Calculated properties

r2SCAN-D4//ωB97X-D3(BJ) predicts that the gas-phase ion-pair formation e⁻ + RhCp(NMe3) → Rh(NMe3)⁺ + Cp⁻ + e⁻ (remark: not checked against measurements; a ground state's spin is unsure) has a 0 K thermochemical threshold energy of 7.52 eV.

CCSD(T)//ωB97X-D3(BJ) predicts that the ionizing collision of an electron with a free InHI₂ molecule producing InHI + I⁺ + 2e (remark: not checked against measurements) has a 0 K thermochemical threshold energy of 13.03 eV.

ωB97M-V//ωB97X-D3(BJ) gives the gas-phase DEA channel Ir(CO)₂(NO) + e⁻ → Ir(CO)₂ + NO⁻ (remark: not checked against measurements; unsure, as CCSD(T) disagrees) a 0 K thermochemical threshold energy of 1.58 eV.

B2GP-PLYP-D3(BJ)//ωB97X-D3(BJ) gives the gas-phase ion-pair formation e⁻ + FeBr2 → FeBr⁺ + Br⁻ + e⁻ (remark: not checked against measurements) a 0 K thermochemical threshold energy of 8.66 eV.

CCSD(T)//ωB97X-D3(BJ) predicts that the gas-phase dissociative electron attachment e⁻ + SnMe(OH)3 → Sn(OH)3⁻ + CH3 (remark: not checked against measurements) has a 0 K thermochemical threshold energy of -0.06 eV.

ωB97M-V//ωB97X-D3(BJ) predicts that the gas-phase dissociative ionization e⁻ + WF5(NEtMe) → WF5 + NEtMe⁺ (rearranged) + 2 e⁻ (remark: not checked against measurements) has a 0 K thermochemical threshold energy of 8.14 eV.

PBE0-D3(BJ)//ωB97X-D3(BJ) predicts that the gas-phase dissociative ionization e⁻ + BCl(NEtMe) → B(NEtMe) + Cl⁺ + 2 e⁻ (remark: not checked against measurements) has a 0 K thermochemical threshold energy of 17.00 eV.

CCSD(T)//ωB97X-D3(BJ) gives electron-impact dissociative attachment of GeFI₂ gas forming GeFI and I⁻ (remark: not checked against measurements) a 0 K thermochemical threshold energy of -2.17 eV.

r2SCAN-D4//ωB97X-D3(BJ) predicts that the electron-impact fragmentation of CCl₂I gas into the cation CClI⁺ and the atomic anion Cl⁻ (remark: not checked against measurements) has a 0 K thermochemical threshold energy of 7.95 eV.

PBE0-D3(BJ)//ωB97X-D3(BJ) gives the gas-phase dissociative electron attachment e⁻ + Si(vinyl) → Si + C2H3⁻ (remark: not checked against measurements) a 0 K thermochemical threshold energy of 2.94 eV.

r2SCAN-D4//ωB97X-D3(BJ) predicts that the gas-phase ion-pair formation e⁻ + HfCl3(NEt2) → HfCl3⁻ + NEt2⁺ (rearranged) + e⁻ (remark: not checked against measurements) has a 0 K thermochemical threshold energy of 8.18 eV.

r2SCAN-D4//ωB97X-D3(BJ) predicts that the gas-phase dissociative ionization e⁻ + BH2Et → BH2⁺ + C2H5 + 2 e⁻ (remark: not checked against measurements) has a 0 K thermochemical threshold energy of 12.57 eV.

ωB97M-V//ωB97X-D3(BJ) gives the gas-phase dissociative ionization e⁻ + SnMe2F → SnMeF + CH3⁺ + 2 e⁻ (remark: not checked against measurements) a 0 K thermochemical threshold energy of 11.05 eV.

ωB97M-V//ωB97X-D3(BJ) predicts that the gas-phase ion-pair formation e⁻ + Mg(NEt2)(OH) → Mg(OH)⁻ + NEt2⁺ (rearranged) + e⁻ (remark: not checked against measurements) has a 0 K thermochemical threshold energy of 6.94 eV.

CCSD(T)//ωB97X-D3(BJ) predicts that the gas-phase dissociative ionization e⁻ + SbH2(OMe) → SbH(OMe) + H⁺ + 2 e⁻ (remark: not checked against measurements) has a 0 K thermochemical threshold energy of 16.35 eV.

r2SCAN-D4//ωB97X-D3(BJ) predicts that the reaction Mo(CO)(PH₃)(g) + e⁻ → Mo(PH₃)(g) + CO⁺(g) + 2e⁻ (remark: not checked against measurements; a ground state's spin is unsure; a species has a lower, rearranged form; the neutral has a lower form) has a 0 K thermochemical threshold energy of 15.42 eV.

r2SCAN-D4//ωB97X-D3(BJ) gives the gas-phase dissociative ionization e⁻ + Sn(acac)2 → Sn(acac)⁺ + acac + 2 e⁻ (acac: acetylacetonato) (remark: not checked against measurements) a 0 K thermochemical threshold energy of 9.22 eV.

PBE0-D3(BJ)//ωB97X-D3(BJ) predicts that the gas-phase dissociative electron attachment e⁻ + InCl2(Me-amd) → InCl2⁻ + Me-amd (Me-amd: N,N'-dimethylacetamidinato) (remark: not checked against measurements) has a 0 K thermochemical threshold energy of 0.14 eV.

PBE0-D3(BJ)//ωB97X-D3(BJ) gives dissociative electron attachment to gas-phase C₂H₅F yielding CH₃CHF⁻ + H (parent molecule: fluoroethane) (remark: not checked against measurements) a 0 K thermochemical threshold energy of 4.14 eV.

ωB97M-V//ωB97X-D3(BJ) predicts that the gas-phase dissociative ionization e⁻ + OsCl3 → OsCl2 + Cl⁺ + 2 e⁻ (remark: not checked against measurements) has a 0 K thermochemical threshold energy of 15.93 eV.

ωB97M-V//ωB97X-D3(BJ) predicts that electron-impact dissociative attachment of IrI₄ gas forming IrI₃ and I⁻ (remark: not checked against measurements; a ground state's spin is unsure) has a 0 K thermochemical threshold energy of -1.24 eV.

PBE0-D3(BJ)//ωB97X-D3(BJ) gives the gas-phase dissociative ionization e⁻ + SiMe2(OMe) → SiMe(OMe)⁺ + CH3 + 2 e⁻ (remark: not checked against measurements) a 0 K thermochemical threshold energy of 10.10 eV.

r2SCAN-D4//ωB97X-D3(BJ) gives dissociative electron ionisation of an isolated SiF(NCO) molecule into SiF⁺, neutral NCO and 2 outgoing electrons (remark: not checked against measurements) a 0 K thermochemical threshold energy of 12.40 eV.

ωB97M-V//ωB97X-D3(BJ) gives the reaction Sn(OH)₄(g) + e⁻ → Sn(OH)₃(g) + OH⁺(g) + 2e⁻ (remark: not checked against measurements) a 0 K thermochemical threshold energy of 16.72 eV.